According to TASK, interstitial O near the interface of amorphous HfO2 on amorphous InGaZnO4 (0.7 Å into the amorphous InGaZnO4 from interface 1, bonded to 1 In + 1 O at charge +1, bonded to 1 Ga + 1 In + 1 Zn at charge -2) (remark: one site in one model; shallow levels aren't counted; includes a wider rearrangement of the stack; the defect moves or rebonds away from this site; its depth differs with its charge) has a stable charge state q at E_F = E_V (amorphous InGaZnO4) of 1 e and a stable charge state with the Fermi level at the conduction band minimum of a-InGaZnO4 of -2 e.
According to DFT-r2SCAN, O_i point defect near the interface of a-Al2O3 on a-InGaZnO4 (within amorphous InGaZnO4, 4.4 Å off interface 1, attached to 2 O in charge state q = +2, to 2 Ga and 1 Zn in charge state q = -2) (remark: one site in one model; shallow levels aren't counted; includes a wider rearrangement of the stack; the defect moves or rebonds away from this site; its depth differs with its charge) has a stable charge state q at E_F = E_V (amorphous InGaZnO4) of 2 e and a stable charge state with the Fermi level at the conduction band minimum of a-InGaZnO4 of -2 e.
According to HISS, V_O–H complex near the a-SiO2/a-InGaZnO4 interface (3.1 Å into the a-InGaZnO4 from interface 2) (remark: one site in one model; shallow levels aren't counted; the passivant doesn't stay bonded at the defect; its depth differs with its charge) has a stable charge state q at E_F = E_V (amorphous InGaZnO4) of 3 e and a stable charge state with the Fermi level at the conduction band minimum of a-InGaZnO4 of 1 e.